crystal	space group	system	functional	remark	result
amorphous Si$_3$N$_4$ with surface densities of 4.3 NH$_2$ and 4.3 NH per nm²	-	MoO2Cl2 adsorbed on a full inhibitor layer of 1,2-ethanedithiol (bound by ethanedithiol + NH2* → C2H5S2* + NH3; 3.4 per nm²), less one molecule per cell,, 1.16 nm² cell, gas at 10 Pa	transition-state theory on HSE06-D3(BJ)//r2SCAN+rVV10	not checked against measurements; one patch of a glass that a learned potential made; the reference layer relaxed to a lower form; the slab has a lower form; with estimated vibrations	log10 of the equilibrium fractional coverage by the intact molecule at 400 °C, ignoring reactions -6.6
bare copper(111)	-	MoOCl4 adsorbed, 0.88 nm² cell	optB88-vdW//r2SCAN+rVV10	not checked against measurements	molecular adsorption energy (negative if bound) -2.25 eV
hydroxylated α-quartz SiO$_2$(0001) with 9.7 geminal silanols per nm²	-	etch step (*O)2SiF(OH) + HF(g) + HF(g) → (*O)SiF2(OH) + *OH + HF(g) (HF breaking the Si-O back bond, with a second HF as the proton's relay), 1.44 nm² cell	r2SCAN+rVV10	-	zero-point energy correction to the co-adsorption energy of the reactant pair before reaction 0.17 eV; ΔZPE of reaction (separated reactants → separated products) 0.11 eV
pristine α-Al$_2$O$_3$(0001)	-	I atom (bonded to Al of the surface) of reacted SiI4 (split into I3Si (on Al and O) and I (on Al)), coverage 0.73 per nm²	r2SCAN ΔSCF on r2SCAN+rVV10 geometries	not checked against measurements; other products may be lower	ΔBE(I 3d5/2) vs. I bonded to Si in SiI$_4$(g) -1.70 eV; I 3d5/2 binding-energy shift excluding final-state relaxation, relative to I bound to Si in gaseous SiI$_4$ -1.25 eV; screening term in ΔE$_B$(I 3d5/2) relative to Si-bound I in SiI$_4$(g) -0.45 eV
gas-phase DEA channel Ta(OH)$_4$ + e⁻ → Ta(OH)$_3$⁻ + OH	-	-	CCSD(T)//ωB97X-D3(BJ)	not checked against measurements	thermochemical threshold at 0 K 4.30 eV
AlN	-	migration of the $\mathrm{Ge_{Al}}$–$\mathrm{Va_{Al}}$ pair, path: the lowest for long-range travel within one plane, charge -2	GGA-PBEsol	a rival form or path lies close; not checked against measurements	lowest principal value of the elastic dipole difference, saddle point minus orientation-averaged ground state (positive = expansive) -12.4 eV; intermediate principal component of the activation elastic dipole, saddle point minus orientation-averaged ground state (positive if it expands the crystal) 0.1 eV; max. principal value of the migration dipole tensor, transition state minus orientational average of the ground state (> 0 for expansion) 5.1 eV
oxygen interstitial (O_i) in a-In-Ga-Zn-O with In:Ga:Zn = 3:2:1	-	at a site where it rests at charge 0 as a peroxide ion, with O bonded to Ga at 1.94 Å, Ga at 2.00 Å, and O bonded to Zn at 1.97 Å, Zn at 2.35 Å	HSE06 (relaxed in HSE06)	a learned potential made the glass; not checked against measurements, and a related check on crystals missed; one site in one model	(0/−) thermodynamic transition level below the conduction band edge 0.71 eV; (−/2−) thermodynamic transition level below the conduction band edge 1.06 eV; (0/2−) thermodynamic transition level above the valence band edge 1.72 eV; (0/−) thermodynamic transition level above the valence band edge 1.89 eV; (−/2−) thermodynamic transition level above the valence band edge 1.55 eV
diamond cubic Si	Fd-3m	interstitial Cr, in its lowest form at each charge	HSE	-	elastic dipole P at charge +1, Fermi level at the valence band maximum, with P$_{ij}$ = P δ$_{ij}$ (positive for expansion of the host) 5.4 eV
amorphous InGaZnO4 of low density (5.53 g/cm³)	-	In atom (neighbours O at 2.05, 2.11, 2.16, 2.18, 2.24 and 2.36 Å; nearest metal Zn at 2.98 Å; 4.3 Å from the defect) at interstitial H (charge 0; as H on metal; nearest metals Zn at 1.8 Å, Zn at 1.8 Å, Zn at 3.4 Å, Zn at 3.4 Å and Ga at 3.5 Å)	r²SCAN	a learned potential made the glass; this method's Ga and In couplings were 30 to 70% too small in two measured radicals; the isotropic part lacks core polarization; this form is never the stable one in HSE06	isotropic hyperfine constant A$_{iso}$ of ¹¹⁵In -21.1 MHz; principal value of A(¹¹⁵In) with the smallest magnitude -18.2 MHz; intermediate-magnitude principal value of the ¹¹⁵In hyperfine tensor -22.3 MHz; principal hyperfine parameter A$_{ii}$ of ¹¹⁵In (largest in magnitude) -22.8 MHz
intermediate of the gas-phase reaction Al(CH3CH(CH3)O)(CH3)2 + Si(OH)(OSiH3)3 → Al(CH3)2(OH) + Si(OSiH3)3(OCH(CH3)2)	-	singlet, with both the old and the new bonds; second reactant: a molecular model of a lone silanol; surface modeled: silica	ωB97X-D3(BJ)	-	scissile Al–O bond distance 1.88 Å; Mayer bond order (MBO) of the Al–O bond cleaved during the reaction 0.54; scissile Si–O bond distance 1.94 Å; Mayer bond order (MBO) of the Si–O bond cleaved during the reaction 0.73; distance between the Al and O atoms that become bonded in the reaction 1.83 Å; MBO(Al–O) for the bond formed during the reaction 0.71
Si vacancy on the Si/Zr-terminated (001) surface of CrB-type ZrSi	-	ideal cut	GGA-PBEsol	the same calculation in r2SCAN missed its lab check on pure metals' adatoms; may depend on the cell's size; this ideal face wouldn't be stable in equilibrium	migration energy barrier in the [100] direction 1.29 eV; diffusion activation energy parallel to [100], including the defect formation energy, for the stoichiometric crystal at 300 °C 3.01 eV; barrier height for migration crosswise to [100] 2.96 eV; ΔE$_f$ + ΔE$_m$ for diffusive transport perpendicular to [100], stoichiometric crystal at 300 °C 4.67 eV
bare molybdenum(110)	-	reaction [C4H7O]* + Mo(PhEt)2 → [C4H7O]Mo(PhEt)* + PhEt (Mo(PhEt)2 = bis(ethylbenzene)molybdenum) at a full inhibitor layer of butanal (bound by butanal → C4H7O* + ½ H2; 5.9 per nm²), less one molecule per cell,, 1.54 nm² cell	r2SCAN+rVV10	not checked against measurements; from a constrained structure, not a true saddle; the true top may be higher	transition-state energy relative to the separated reactants 2.65 eV; E$_{TS}$ − E$_{IS}$, with the adsorbed state as initial state (IS) 3.33 eV